Calculated properties

Calculations on one HCl molecule in TiSi2O6 with an amorphous structure (at one cell's bottleneck, in a ring of 2 Ti, 4 Si and 6 O atoms, centred 1.8 Å from the nearest atom of the undisturbed glass, closest contact H to O 2.14 Å) with r2SCAN+rVV10 (remark: not checked against measurements; a learned potential made the glass; for the intact gas, which may also react with the glass) yield a barrier to permeation (highest point of the easiest path through the glass, relative to the free gas) of 1.37 eV and a zero-point correction to the barrier to permeation of 0.07 eV.
With r2SCAN+rVV10, we obtain for one Kr atom in Ga2O3 with an amorphous structure (at one cell's bottleneck, in a ring of 6 Ga and 6 O atoms, centred 1.96 Å from the nearest atom of the undisturbed glass, closest contact Kr to O 2.52 Å) (remark: not checked against measurements; a learned potential made the glass; bonds of the glass change; the barrier is only a lower bound for its path; a lower path may be missing) a barrier to permeation (highest point of the easiest path through the glass, relative to the free gas) of 4.70 eV, a barrier to diffusion (highest point of the easiest path through the glass, relative to the lowest site) of 3.49 eV and a zero-point correction to the barrier to permeation of 0.02 eV.